Calculations on reacted Cl2 (split into Cl (on Si) and Cl (with no bond to the surface)) on Si(100)(2×1) with 0.5 ML NH<sub>2</sub> and 0.5 ML H paired on each dimer, with NH<sub>2</sub> confined to one side of the row (areal coverage of 0.85 per square nanometer) with r²SCAN on r²SCAN+rVV10 geometries (remark: other products may be lower) yield a vacuum level with the adsorbate relative to that of the adsorbate-free surface of 0.66 eV.
With r²SCAN on r²SCAN+rVV10 geometries, we obtain for the adsorbed product of the step O-H* + AlCl3 → O-AlCl2* + HCl on hydroxylated α-Al2O3(0001), with 15.3 bridging OH per nm² (coverage 0.73 per nm²) (remark: the product may have lower forms) a vacuum level with the adsorbate relative to that of the adsorbate-free surface of 1.41 eV.
Calculations on intact adsorbed HNMe2 on hydroxylated monoclinic HfO2(-111), with 2.3 terminal OH and 2.3 bridging OH per nm² (coverage 0.76 per nm²) with r²SCAN on r²SCAN+rVV10 geometries yield a vacuum level with the adsorbate relative to that of the adsorbate-free surface of -0.44 eV.
Calculations on reacted HCHO (inserted into a surface Si-O bond) on amorphous SiO2 with 4.1 OH per nm² (coverage 0.69 per nm²) with r²SCAN on r²SCAN+rVV10 geometries (remark: one small patch, and a learned potential made the glass; the surface is metastable, as it has a lower form; other products may be lower) yield a vacuum level with the adsorbate relative to that of the adsorbate-free surface of -0.32 eV.
With r²SCAN on r²SCAN+rVV10 geometries, we obtain for the adsorbed product of the step O-In(NMe2)2* + H2O → O-In(NMe2)(OH)* + HNMe2 (earlier: In(NMe2)3 monomer binds at O-H and loses NMe2 as HNMe2) on a-InGaZnO<sub>4</sub> with OH coverage of 6.9 nm⁻² (areal coverage of 0.86 per square nanometer) (remark: one small patch, and a learned potential made the glass; the surface is metastable, as it has a lower form; the product may have lower forms) a vacuum level with the adsorbate relative to that of the adsorbate-free surface of -0.29 eV.
With r²SCAN on r²SCAN+rVV10 geometries, we obtain for the adsorbed product of the step N-HfCl3* + NH3 → N-HfCl2(NH2)* + HCl (earlier: HfCl4 binds at N-H and loses Cl as HCl) on (0001) surface of β-Si<sub>3</sub>N<sub>4</sub> with NH<sub>2</sub> and NH coverages of 6.0 and 6.0 nm⁻² (areal coverage of 0.67 per square nanometer) (remark: the product may have lower forms) a vacuum level with the adsorbate relative to that of the adsorbate-free surface of 1.36 eV.